Computed values

| Compound | Symmetry | Case | Method | Remark | Result |
|---|---|---|---|---|---|
| chalcopyrite-type NaPN2 | - | conduction electrons | r2SCAN+SOC | - | Seebeck coefficient at 900 K (doping 1e+18 per cm³) -633 μV/K; Seebeck coefficient at 900 K (doping 1e+19 per cm³) -435 μV/K; Seebeck coefficient at 900 K (doping 1e+20 per cm³) -243 μV/K; Seebeck coefficient at 900 K (doping 1e+21 per cm³) -98 μV/K |
| As1 Ge1 S1 | Pnna | conduction electrons | r2SCAN+SOC | - | Seebeck coefficient at 900 K (doping 1e+18 per cm³) -706 μV/K; Seebeck coefficient at 900 K (doping 1e+19 per cm³) -508 μV/K; Seebeck coefficient at 900 K (doping 1e+20 per cm³) -312 μV/K; Seebeck coefficient at 900 K (doping 1e+21 per cm³) -128 μV/K |
| galena (PbS) | - | conduction electrons | HSE06+SOC | - | Seebeck coefficient at 900 K (doping 1e+18 per cm³) -37 μV/K; Seebeck coefficient at 900 K (doping 1e+19 per cm³) -222 μV/K; Seebeck coefficient at 900 K (doping 1e+20 per cm³) -148 μV/K |
| Ag1 Bi1 O4 Zn1 | Imma | conduction electrons | r2SCAN+SOC | The undoped crystal's own electrons and holes change the coefficient by 10 μV/K or more up to 10²⁰ per cm³ at 300 K, up to 10²⁰ at 600 K and up to 10²⁰ at 900 K, and the second set's often at heavier doping and lower temperature too. Those values hang on the overlap, and on giving electrons and holes the same relaxation time. r2SCAN can close a real gap. HSE06 gives these bands a gap of 0.37 eV | Seebeck coefficient at 900 K (doping 1e+18 per cm³) -69 μV/K; Seebeck coefficient at 900 K (doping 1e+19 per cm³) -70 μV/K; Seebeck coefficient at 900 K (doping 1e+20 per cm³) -71 μV/K; Seebeck coefficient at 900 K (doping 1e+21 per cm³) -51 μV/K |
| Li1 Nb3 O8 | P2_1/c | p-type conduction | r2SCAN+SOC | The holes are so heavy that they may hop rather than move in bands, which the calculation assumes | Seebeck coefficient at 900 K (doping 1e+18 per cm³) 822 μV/K; Seebeck coefficient at 900 K (doping 1e+19 per cm³) 624 μV/K; Seebeck coefficient at 900 K (doping 1e+20 per cm³) 426 μV/K; Seebeck coefficient at 900 K (doping 1e+21 per cm³) 230 μV/K |
| CsLiMoO4 | F-43m | holes | r2SCAN+SOC | - | Seebeck coefficient at 900 K (doping 1e+18 per cm³) 888 μV/K; Seebeck coefficient at 900 K (doping 1e+19 per cm³) 689 μV/K; Seebeck coefficient at 900 K (doping 1e+20 per cm³) 491 μV/K; Seebeck coefficient at 900 K (doping 1e+21 per cm³) 291 μV/K |
| B1 Ca2 N3 Sr1 | P4/mmm | p-type conduction | HSE06+SOC | - | Seebeck coefficient at 900 K (doping 1e+18 per cm³) 443 μV/K; Seebeck coefficient at 900 K (doping 1e+19 per cm³) 483 μV/K; Seebeck coefficient at 900 K (doping 1e+20 per cm³) 290 μV/K; Seebeck coefficient at 900 K (doping 1e+21 per cm³) 107 μV/K |
| Bi1 Lu1 O3 | R3c | conduction electrons | HSE06+SOC | - | Seebeck coefficient at 900 K (doping 1e+18 per cm³) -703 μV/K; Seebeck coefficient at 900 K (doping 1e+19 per cm³) -504 μV/K; Seebeck coefficient at 900 K (doping 1e+20 per cm³) -309 μV/K; Seebeck coefficient at 900 K (doping 1e+21 per cm³) -129 μV/K |
| Hf1 La2 O5 | Pnma | p-type conduction | HSE06+SOC | - | Seebeck coefficient at 900 K (doping 1e+18 per cm³) 836 μV/K; Seebeck coefficient at 900 K (doping 1e+19 per cm³) 638 μV/K; Seebeck coefficient at 900 K (doping 1e+20 per cm³) 440 μV/K; Seebeck coefficient at 900 K (doping 1e+21 per cm³) 242 μV/K |
| Ru3 Sb2 Zr2 | R3m | p-type conduction | HSE06+SOC | - | Seebeck coefficient at 900 K (doping 1e+18 per cm³) 593 μV/K; Seebeck coefficient at 900 K (doping 1e+19 per cm³) 429 μV/K; Seebeck coefficient at 900 K (doping 1e+20 per cm³) 241 μV/K; Seebeck coefficient at 900 K (doping 1e+21 per cm³) 91 μV/K |
| Ba2V2O7 | C2/m | holes | HSE06+SOC | - | Seebeck coefficient at 900 K (doping 1e+18 per cm³) 830 μV/K; Seebeck coefficient at 900 K (doping 1e+19 per cm³) 632 μV/K; Seebeck coefficient at 900 K (doping 1e+20 per cm³) 434 μV/K; Seebeck coefficient at 900 K (doping 1e+21 per cm³) 239 μV/K |
| B1 Cu2 In1 Se4 | I-4 | conduction electrons | r2SCAN+SOC | - | Seebeck coefficient at 900 K (doping 1e+18 per cm³) -376 μV/K; Seebeck coefficient at 900 K (doping 1e+19 per cm³) -203 μV/K; Seebeck coefficient at 900 K (doping 1e+20 per cm³) -104 μV/K |